Calculated properties

At the r2SCAN+rVV10 level, AcIn2PuTe4 (P2/m, #10) shows a magnetic moment of 0.00 μB per atom.